Calculated properties

Formula & Space group & Method & Result \\
\hline
W₃RuN₄ & P3m1, trigonal & PET-OMat-S (machine-learned potential) & formation energy -0.05 eV per atom \\
ordered W₀.₅Mo₀.₅Ru₃ & P6̄m2, hexagonal & GGA-PBEsol & density of states within about 0.2 eV of the Fermi level 1.005 states/eV per atom \\